Simulation summary

When SnTi<sub>4</sub>PN<sub>2</sub>(11-20) surface (space group P-6m2, hexagonal) (7.8 Å slab) is calculated with GGA-PBEsol, the DOS within ~0.2 eV of E<sub>F</sub> is 0.542 states/eV per atom.

We ran r²SCAN+rVV10 on Co<sub>2</sub>YGe<sub>2</sub>(100) surface (space group P4/nmm, tetragonal) (4.0 Å slab) (remark: doubtful) and found that its DOS within ~0.2 eV of E<sub>F</sub> is 0.857 states/eV per atom.

We ran GGA-PBEsol on CoFeSi (space group P-62m, hexagonal) and found that its DOS within ~0.2 eV of E<sub>F</sub> is 0.834 states/eV per atom, its spin polarization around the Fermi energy is -48.92 %, its G<sub>VRH</sub> is 84.95 GPa, its aggregate Young's modulus Y (VRH) is 224.7 GPa, its elastic constant C<sub>11</sub> is 310.9 GPa and its elastic constant C<sub>12</sub> is 135.8 GPa.

We ran r2SCAN meta-GGA on Ga<sub>12</sub>Mn(001) surface (space group Im-3, cubic) (7.5 Å slab) (remark: doubtful) and found that its DOS within ~0.2 eV of E<sub>F</sub> is 0.408 states/eV per atom.

We ran r2SCAN meta-GGA on Ag<sub>3</sub>Pd(100) surface (space group Pmmn, orthorhombic) (7.0 Å slab) (remark: doubtful) and found that its DOS within ~0.2 eV of E<sub>F</sub> is 0.309 states/eV per atom.

When NiTeS (space group P3m1) is calculated with DFT-LDA, the DOS within ~0.2 eV of E<sub>F</sub> is 0.460 states/eV per atom and the Fermi velocity averaged over the Fermi surface is 5.022 10⁵ m/s.

When Al<sub>2</sub>Ir(001) surface (space group Cmcm, orthorhombic) (7.1 Å slab) is calculated with GGA-PBEsol, the DOS within ~0.2 eV of E<sub>F</sub> is 0.453 states/eV per atom.

When SnIn<sub>2</sub>Ni<sub>6</sub>Sb (space group P-6m2, hexagonal) is calculated with GGA-PBEsol, the DOS within ~0.2 eV of E<sub>F</sub> is 0.594 states/eV per atom, the G<sub>VRH</sub> is 54.55 GPa, the aggregate Young's modulus Y (VRH) is 145.0 GPa, the elastic constant C<sub>11</sub> is 228.1 GPa, the elastic constant C<sub>12</sub> is 146.6 GPa and the elastic constant C<sub>13</sub> is 65.30 GPa.

When Au<sub>4</sub>PdSc(010) surface (space group C2/m, monoclinic) (4.3 Å slab) is calculated with HSE06 hybrid DFT, the DOS within ~0.2 eV of E<sub>F</sub> is 0.459 states/eV per atom.

When Y2ScIn2 (space group P4/mbm) is calculated with r2SCAN meta-GGA, the DOS within ~0.2 eV of E<sub>F</sub> is 0.782 states/eV per atom.

When Ni<sub>2</sub>YbSi<sub>2</sub>(100) surface (space group I4/mmm, tetragonal) (7.8 Å slab) is calculated with HSE06 hybrid DFT (remark: doubtful), the DOS within ~0.2 eV of E<sub>F</sub> is 0.341 states/eV per atom.

We ran GGA-PBEsol on Cu<sub>2</sub>Nb<sub>3</sub>(110) surface (space group I4/mmm, tetragonal) (4.6 Å slab) and found that its DOS within ~0.2 eV of E<sub>F</sub> is 1.067 states/eV per atom.

When a thin film exposing the (110) face of Co<sub>2</sub>Ir<sub>3</sub>W (around 8 Å in thickness, indices relative to the ordered structure's axes, outermost Co exchanged for Cu) is calculated with GGA-PBEsol, the DOS within ~0.2 eV of E<sub>F</sub> is 1.237 states/eV per atom, the spin polarization around the Fermi energy is -15.26 % and the maximum atom-resolved spin moment is 0.965 Bohr magnetons.

When GaPdY<sub>2</sub>(110) surface (space group Fm-3m, cubic) (12.4 Å slab) is calculated with optB88-vdW, the DOS within ~0.2 eV of E<sub>F</sub> is 0.777 states/eV per atom.

When Cu<sub>5</sub>Rh(100) surface (space group Cmmm, orthorhombic) (7.3 Å slab) is calculated with GGA-PBEsol (remark: doubtful), the DOS within ~0.2 eV of E<sub>F</sub> is 0.629 states/eV per atom.

We ran HSE06 hybrid DFT on PtIr<sub>2</sub>Fe(100) surface (space group I-4m2, tetragonal) (7.6 Å slab) and found that its DOS within ~0.2 eV of E<sub>F</sub> is 0.480 states/eV per atom, its spin polarization around the Fermi energy is 2.36 % and its maximum atom-resolved spin moment is 3.631 Bohr magnetons.

When Al<sub>3</sub>AuY<sub>3</sub>Si<sub>2</sub>(10-10) surface (space group P-62m, hexagonal) (6.0 Å slab) is calculated with HSE06 hybrid DFT, the DOS within ~0.2 eV of E<sub>F</sub> is 0.165 states/eV per atom.

When In<sub>6</sub>N<sub>3</sub>PAs<sub>2</sub>(10-10) surface (space group P31m, trigonal) (17.3 Å slab) is calculated with GGA-PBEsol, the DOS within ~0.2 eV of E<sub>F</sub> is 0.072 states/eV per atom.

We ran r2SCAN meta-GGA on a thin film exposing the (10-11) face of YSi<sub>2</sub> (thickness of about 8 Å, with substitution of the outermost Si by Ga) and found that its DOS within ~0.2 eV of E<sub>F</sub> is 0.381 states/eV per atom.

We ran r2SCAN meta-GGA on the (110) surface of Ta3MnRu2 (space group P4/mmm) (4.3 Å film) and found that its DOS within ~0.2 eV of E<sub>F</sub> is 0.688 states/eV per atom.

We ran r2SCAN meta-GGA on AlNiRuNb (space group F-43m, cubic) and found that its DOS within ~0.2 eV of E<sub>F</sub> is 0.927 states/eV per atom and its Fermi velocity averaged over the Fermi surface is 2.958 10⁵ m/s.

When Ga<sub>2</sub>ZrSc<sub>2</sub> (space group P4/mbm, tetragonal) is calculated with r2SCAN meta-GGA, the DOS within ~0.2 eV of E<sub>F</sub> is 1.142 states/eV per atom.

We ran r²SCAN+D3(BJ)-ATM on ScSrAs(100) surface (space group P4/nmm, tetragonal) (10.6 Å slab) and found that its DOS within ~0.2 eV of E<sub>F</sub> is 0.710 states/eV per atom.

When NiZrGe(001) surface (space group Pnma, orthorhombic) (3.6 Å slab) is calculated with HSE06 hybrid DFT, the DOS within ~0.2 eV of E<sub>F</sub> is 0.595 states/eV per atom.